First-principles data

We ran r2SCAN shifted to the HSE06 gap on LiBH2 in #8 and found that its refractive index at 589 nm (at 11° from a) is 1.91, its refractive index at 589 nm (at 19° from c) is 1.92 and its refractive index at 589 nm (along b) is 1.94.
When AuInGa2 in #11 is calculated with r2SCAN, the interband ε2 (0.5 eV) is 58, the interband ε2 (0.75 eV) is 68, the interband ε2 (1 eV) is 72, the interband ε2 (1.25 eV) is 60, the interband ε2 (1.5 eV) is 47 and the interband ε2 (2 eV) is 32.
When C4H4CuO6 in P21212 is calculated with r2SCAN+rVV10, the effective density of valence states at 300 K is 2e+20 per cm³, the distance to the next valence band of its spin is 0.00 eV and the distance to the valence top of the other spin is 0.43 eV.
When MnNiPdAl in #119 is calculated with r2SCAN, the colour CIELAB (L*) is 75, the colour CIELAB (a*) is 1, the colour CIELAB (b*) is 5 and the colour CIELAB (C*) is 5.
When ScAu in #63 is calculated with r2SCAN, the interband ε2 (0.5 eV) is 53, the interband ε2 (0.75 eV) is 55, the interband ε2 (1 eV) is 50, the interband ε2 (1.25 eV) is 30, the interband ε2 (1.5 eV) is 21 and the interband ε2 (2 eV) is 12.
We ran r2SCAN on Sr2Pt2Ag in #71 and found that its permittivity at 633 nm (ε1) is 1.3 and its permittivity at 633 nm (ε2) is 13.
We ran r2SCAN+rVV10 on Tl3POS3 in #173 and found that its electrons per atom (filled shells, O 2p) is 4.9, its band centre from the valence band top (filled shells, O 2p) is -3.70 eV, its electrons per atom (filled shells, S 3p) is 4.5 and its band centre from the valence band top (filled shells, S 3p) is -2.08 eV.
When Rb2SrCd2S4 in #12 is calculated with r2SCAN+rVV10 shifted to the HSE06 gap, the refractive index at 589 nm (at 8° from c) is 2.13, the refractive index at 589 nm (along b) is 2.17 and the refractive index at 589 nm (nearly perpendicular to the bc plane) is 2.19.
We ran r2SCAN on the 193Ir Mössbauer spectrum of LaIr2P2 in I4/mmm and found that its isomer shift against Ir metal (Ir) is 0.73 mm/s.
We ran r2SCAN on MgScGaO4 in #74 and found that its bulk over shear modulus is 1.91, its longitudinal sound speed is 8.33 km/s, its transverse sound speed is 4.62 km/s, its mean sound speed is 5.15 km/s, its Debye temperature is 692 K and its minimum lattice thermal conductivity is 2.0 W/(m K).
When Y2MgPd3 in #164 is calculated with r2SCAN, the plasma frequency is 4.57 eV, the rms Fermi velocity is 5.75 ×10⁵ m/s, the resistivity times mean free path is 14.4 ×10⁻¹⁶ Ω m², the lowest plasma frequency is 4.55 eV, the highest plasma frequency is 4.57 eV and the resistivity times mean free path along best axis is 14.1 ×10⁻¹⁶ Ω m².
When VPt7 in #139 is calculated with r2SCAN, the bulk modulus is 259 GPa.
We ran r2SCAN+rVV10 on C12H7LaN2O7 in #9 and found that its hole mass (along b) is 5.5 m_e and its hole mass (at 3° from c) is 14 m_e.
When Mg2MnSc2S6 in #12 is calculated with r2SCAN, the net magnetic moment is 0.00 μB per atom.
We ran r2SCAN on ZrCuGe2 in #129 and found that its mean Bader basin volume (Zr) is 14.3 Å³, its mean Bader basin volume (Cu) is 12.9 Å³ and its mean Bader basin volume (Ge) is 19.4 Å³.
We ran r2SCAN+U+rVV10 on Cs2Mn3Cl8 in #12 and found that its distance to the next valence band of its spin is 0.07 eV.